compound & case & method & remark & segregation energy from a substitutional site in bulk NiSi2 (negative if bound) [eV] \\
\hline
S occupying a Si site at the coincidence-site-lattice Σ5 (310)[001] symmetric tilt boundary in fluorite NiSi$_{2}$ & substituted for Si where the boundary is most open, one solute atom per 0.92 nm² of grain boundary & r2SCAN meta-GGA & not checked against measurements & -1.09 \\